- Pt3Al (space group Pm-3m), -1.5% uniaxial strain along [111]: HSE06 volume 15 Å³/atom
- BrCsHI (space group Pm): MS0 (remark: doubtful: it relaxed to a cell whose proportions differ from the given one's by over 8%) energy of formation -1.0 eV/atom
- As2Co2K (space group I4/mmm): SG4 density of states within about 0.2 eV of the Fermi level 0.445 states/eV per atom
- AlGa3N4 (space group I-42m), biaxially strained by +1.2% in the (001) plane: GFN1-xTB (tight binding) volume 13 Å³/atom
- In2S3Se3Y2 (space group P1): r2SCAN highest zone-centre vibration of the computed cell 307.7 cm⁻¹, energy of mixing from YInSe3 and YInS3 in the R3c structure 4.427 meV/atom
- O4SbTa (space group I41/a): HLE16 mean electronic relative permittivity 6.248, long-wavelength refractive index (mean over directions) 2.500, birefringence (extraordinary less ordinary index) -0.168; vs expt.: O4SbTa (stibiotantalite, Pna21): refractive index 2.39 (single crystal, at 589 nm, least principal value), size of the birefringence 0.08 (single crystal, at 589 nm)
- Au3Hf2Mg (space group P4/mmm): mBEEF volume 18 Å³/atom
- CaPdAl (space group P4/nmm): r2SCAN energy of formation -0.7 eV/atom
- Al2O6Zn3 (space group R3m): LDA calculated band gap 1.7 eV
- Au2CdI4 (space group I-42m): HSE06 energy of formation -0.4 eV/atom
- Al3BP4 (space group P-4m2): PBEsol energy of formation -0.4 eV/atom
- A15 Mo3Sn (space group Pm-3n): TM volume 16 Å³/atom
- Al6AsP5 (space group C222), ε_[010] = +2.4%, uniaxial: GFN1-xTB (tight binding) volume 22 Å³/atom
- AgAl6 (space group C2/m): PBEsol bulk modulus 88 GPa
- NbMo2Si6 (space group C222): N12 volume 14 Å³/atom
- AsMgNaO4 (space group I-4): LDA mean electron mass 0.47 m_e
- Ge2S3Sn2Te (space group Amm2): r2SCAN+rVV10 lowest optical phonon at the zone centre (negative if imaginary) -164.6 cm⁻¹
- AsGa2In2Sb3 (space group P3m1), under biaxial strain of +3% in the (0001) plane, other dimensions fixed: r2SCAN (remark: without LO-TO splitting) top optical phonon 207 cm-1
- AuPS2 (space group Cm), +0.8% uniaxial strain along [001]: r2SCAN+D3(BJ) (remark: without LO-TO splitting) top optical phonon 676 cm-1
- B2CoNi (space group Pmn21): vdW-DF2 volume 8 Å³/atom
- AlMo4 (space group I4/m): optB86b-vdW density of states within about 0.2 eV of the Fermi level 0.571 states/eV per atom
- AgCu5 (space group Pmmm): HSE06 energy of formation 0.0 eV/atom
- HfMgO4Zn (space group Imma): PBEsol (remark: doubtful: two programs disagree under PBEsol) mean lattice thermal conductivity at 300 K 10.82 W/(m K), mean lattice thermal conductivity at 300 K with a single isotope of each element 10.94 W/(m K)
- B3AlAsSb3 (space group R3m), on the lattice of B3AlPSb3: r2SCAN (remark: without LO-TO splitting) top optical phonon 615 cm-1